Computed values

At the r2SCAN+rVV10+SOC level, La3Y2Sn3 (P63/mcm) shows a density of states N(E) averaged over approximately EF ± 0.4 eV of 0.854 states/eV per atom.
At the GAM level, sulfur at the tellurium position (S_Te) in monoclinic Cu2Te (copper(I) telluride) (C2/m, no. 12) (1 in every 8 substituted) shows a density of states N(E) averaged over approximately EF ± 0.4 eV of 0.213 states/eV per atom.
At the r2SCAN level, monoclinic Ga6NSb2PAs2 (Pm, no. 6) shows a density of states N(E) averaged over approximately EF ± 0.4 eV of 0.114 states/eV per atom.
At the PBEsol level, a neutral vacancy on the germanium sublattice (V_Ge) (site 6 of 11) in trigonal Sn4Ge11Si (P3m1, no. 156) (48-atom simulation cell) shows a density of states N(E) averaged over approximately EF ± 0.4 eV of 0.183 states/eV per atom.
According to r2SCAN+D3(BJ)-ATM, sulfur at the selenium position (S_Se) in orthorhombic Sc4As3Se (Cmmm, no. 65) (1 in every 4 substituted) has a density of states N(E) averaged over approximately EF ± 0.4 eV of 0.254 states/eV per atom.
According to rev-vdW-DF2, a neutral Ba vacancy in Ba2AuN2 (P-1) (30-atom cell) has a density of states N(E) averaged over approximately EF ± 0.4 eV of 0.576 states/eV per atom.
At the r2SCAN level, a neutral vacancy on the scandium sublattice (V_Sc) in tetragonal ScHfPt6 (P4/mmm, no. 123) (32-atom simulation cell) shows a density of states N(E) averaged over approximately EF ± 0.4 eV of 0.560 states/eV per atom.
At the PBEsol level, gallium at the zinc position (Ga_Zn) in tetragonal Pt2CuZn (P4/mmm, no. 123) (1 in every 8 substituted) (remark: doubtful: the average over energy may be far from the value at the Fermi level itself, and can even change the other way) shows a density of states N(E) averaged over approximately EF ± 0.4 eV of 0.536 states/eV per atom.
According to AM05, platinum at the palladium position (Pt_Pd) in tetragonal PdNi4AlP (P4/mmm, no. 123) (1 in every 4 substituted) has a density of states N(E) averaged over approximately EF ± 0.4 eV of 0.312 states/eV per atom.
According to LDA, hexagonal CaRh3Sn2 (P6mm, no. 183) has a density of states N(E) averaged over approximately EF ± 0.4 eV of 0.531 states/eV per atom.
At the r2SCAN level, chlorine at the nitrogen position (Cl_N) (site 5 of 8) in triclinic Cr2TiNbN4 (P1, no. 1) (1 in every 16 substituted) shows a density of states N(E) averaged over approximately EF ± 0.4 eV of 0.377 states/eV per atom, a net μ_spin per cell of 0.053 Bohr magnetons and a maximum site-projected spin moment of 2.623 Bohr magnetons.
According to SCAN, cubic Laves phase CaPd2 has a density of states N(E) averaged over approximately EF ± 0.4 eV of 0.472 states/eV per atom.